DFT results

[DD-PBE0 on HSE06 geometries] α-Al2O3 (R-3c), F on O's site next to Zr on Al's site, charge +1, spin 1/2, about C1 symmetry: spin population summed over all Al atoms = 0.05 electrons, spin population summed over all F atoms = 0.07 electrons, spin population summed over all O atoms = 0.19 electrons, spin population summed over all Zr atoms = 0.69 electrons
[PBEsol ΔSCF on r2SCAN geometries] zinc-blende CdTe (F4̄3m), bismuth-on-cadmium substitution (Bi_Cd), charge +1, atom: Te with 3 Cd at 2.88 Å and 1 Bi at 3.02 Å, 3.0 Å from the defect (remark: such values missed their lab check, which had only other elements): Te 3d binding energy shift with respect to the pristine bulk = 0.29 eV
[r2SCAN+rVV10] 2×1 Si(001) surface (clean except at the reaction site), band of the symmetric Ge-Si stretch of SiH2 bonded to two Ge (one mode per cell) at the reacting site before the step SiH2* → SiH* + H* (bridging neighbouring atoms of two dimers in one row (Ge and Ge)), 2.4 nm² cell (remark: not checked against measurements; less sure, as it couples to atoms that were held): IR intensity per cell with the field normal to the surface = 0.3 km/mol
[r2SCAN+rVV10] antipolar orthorhombic (Pbca) ZrO₂ doped with 12.5 cat.% Sc, charge-compensated by oxygen vacancies on 3.12% of the O sites, clamped to the polar phase's (111) plane at -2% biaxial strain, in its own lowest orientation, one quasi-random Zr28Sc4O62 cell: effective CN of Sc = 6.4, mean Sc bond length = 2.127 Å, effective CN of Zr = 6.6, mean Zr bond length = 2.128 Å, effective CN of O = 3.4, mean O bond length = 2.129 Å
[HSE06 on r2SCAN geometries] non-crystalline In-Zn oxide of metal composition In:Zn = 2:1, Zn atom (bonded to 4 O; 2.42 Å from the defect) at interstitial H (charge +1; as a hydroxyl; nearest metals Zn at 2.4 Å, In at 2.6 Å, Zn at 2.8 Å, In at 2.9 Å and In at 2.9 Å) (remark: such values missed their lab check; a learned potential made the glass): ⁶⁷Zn NMR quadrupolar coupling parameter C_Q = 21.8 MHz
[rev-vdW-DF2] HI on the (111) surface of rhodium precovered with 3.0 CH₂CHCH₂ species per nm², 1.01 nm² cell (remark: an adsorbed state may be short-lived): d(I_ads–Rh_surf), shortest = 2.65 Å, iodine–hydrogen bond length in the adsorbate = 1.72 Å
[DFT (r2SCAN)] interstitially incorporated V in amorphous Ni₅₀Ta₅₀, relaxed from the largest voids, mean over sites (remark: a learned potential made the glass): Bader charge of V at its equilibrium site = 0.52 e, V_Bader(V) at the energy minimum = 11.6 Å³, local magnetic moment of V in the relaxed position = 0.7 μ_B, relaxed NN distance around V = 2.40 Å
[RPBE-D3//r2SCAN+rVV10] NF₃ on chlorine-terminated monoclinic HfO₂(1̄11) with terminal and bridging Cl densities of 2.3 and 6.9 per nm², coverage 0.76 per nm², intact (remark: not checked against measurements): ΔE_ads (negative means binding) = -0.11 eV
[rev-vdW-DF2] β-Si3N4(0001) with 6.0 NH2 and 6.0 NH per nm², band of the symmetric N-H stretch of NH2 bonded to Hf (the lower in wavenumber of 2 such; one mode per cell) at the reacting site before the step N-HfCl(NH2)2* + NH3 → N-Hf(NH2)3* + HCl (earlier: HfCl4 binds at N-H and loses Cl as HCl, then NH3 replaces the grafted group's Cl with NH2, releasing HCl (twice)), 1.5 nm² cell: mean length of the bonds involved in the stretch = 1.028 Å
[RPBE] Bi at the Σ9 symmetric tilt grain boundary with [11̄0] tilt axis and (114) habit plane in fcc Cu, one solute atom per 1.08 nm² (remark: the same calculation in r2SCAN missed its lab check): solute binding energy at the most stable site relative to a substitutional site in bulk Cu, negative if bound = -0.84 eV
[LAK with a full core hole on r2SCAN geometries] non-crystalline Ga-Zn oxide of metal composition Ga:Zn = 1:2, O atom (neighbours Zn at 1.95 Å (which has 4 O), Zn at 1.95 Å (4 O), Zn at 1.99 Å (3 O), Zn at 2.06 Å (4 O); 2.98 Å from the defect) at an O vacancy (charge 0; the missing O was bonded to 1 Ga and 2 Zn; nearest metals Zn at 1.3 Å, Ga at 1.6 Å, Zn at 1.7 Å, Zn at 3.4 Å and Ga at 3.5 Å), 1 eV broadening, energy scale calibrated to ZnO's measured peak (remark: such values missed their lab check; a learned potential made the glass): E_onset (O K-edge, σ = 0.25 Mb) = 531.71 eV, O K-edge XAS centroid (528–548 eV) = 538.84 eV, X-ray absorption peak energy Ep (O K edge, 1st of 3 peaks) = 534.0 eV, absorption peak position E_peak at the O K edge (peak 2 of 3) = 537.2 eV, O K-edge absorption peak energy (3rd of 3 peaks) = 539.7 eV
[LAK on r2SCAN geometries] non-crystalline In-Ga oxide of metal composition In:Ga = 1:2, O atom (bonded to 3 Ga at 1.85 to 1.92 Å), defect-free, quenched sample 4 (remark: such values missed their lab check; a learned potential made the glass): ¹⁷O QCC (C_Q) = 6.27 MHz
[HISS] alpha-quartz SiO2 (P3221), P on Si's site next to a vacancy of Si, net spin 0 μB at charge -1 and 1 μB at charge -2 (remark: a lower electronic state was found; one charge is never the lowest (negative U); one vibration describes it poorly; from an extrapolated curve; such barriers missed their lab check, and real ones can be far lower): ΔEb for e⁻ capture (Marcus), initial charge state -1 = 0.16 eV
[DFT (r2SCAN)] non-crystalline Ga-Zn oxide of metal composition Ga:Zn = 2:1, O atom (bonded to 2 Ga and 1 Zn; 3.63 Å from the defect) at an O vacancy holding one H (charge -1; as H on metal; the missing O was bonded to 3 Ga; nearest metals Ga at 1.7 Å, Ga at 1.8 Å, Ga at 2.2 Å, Zn at 2.9 Å and Ga at 3.1 Å) (remark: such values missed their lab check; a learned potential made the glass; metals trap two of the electrons): ¹⁷O QCC (C_Q) = 5.10 MHz, η (EFG) = 0.23
[r2SCAN+rVV10] InGaZnO₄ (amorphous), reaction In-O + NH3 → In-NH2 + H-O of one molecule with one In-O bond, at one 2.27 Å bond picked for a low product, with the attacked In bonded to 5 O, and the leaving O to 1 Ga, 2 Zn and 1 In at angles of 90°, 95° and 118° to the bond, in the product (remark: a learned potential made the glass; other bonds change too; the attacked bond doesn't fully break): attacked-In Bader charge = 1.89 e, net Bader charge on the departing O = -1.34 e, net atomic charge of the molecule's N from Bader analysis = -1.34 e, Bader effective charge of the H atom that undergoes transfer = 0.65 e
[LAK on r2SCAN geometries] amorphous indium gallium zinc oxide with an atomic ratio of In:Ga:Zn = 3:1:2, Zn atom (bonded to 3 O and 1 H; to 4 O without the defect; 1.88 Å from the defect) at an O vacancy holding two H (charge +2; as one H on metal and a hydroxyl; the missing O was bonded to 1 In and 2 Zn; nearest metals Zn at 1.9 Å, Zn at 2.0 Å, In at 2.1 Å, In at 3.3 Å and Ga at 3.4 Å) (remark: such values missed their lab check; a learned potential made the glass): ⁶⁷Zn NMR quadrupolar coupling parameter C_Q = 19.0 MHz